{"formula": "HfO2 (hafnium oxide)", "sg": "Pca21, no. 29", "case": "Ti on the Hf site complexed with an O vacancy, charge -2, spin 1, on the O site with 4 Hf at a mean 2.18 Å, about C1 symmetry, nucleus: O with 2 Hf at 2.04 Å and 1 Ti at 2.19 Å, 2.19 Å from the atom with the most spin", "xc": "r2SCAN on HSE06 geometries", "remark": "the electron may be partly the host's own; in a test radical the isotropic part was over 25% off the all-electron value", "isotropic ¹⁷O hyperfine coupling a [MHz]": 0.94, "axial ¹⁷O hyperfine coupling b (A∥ = a + 2b) [MHz]": 0.33}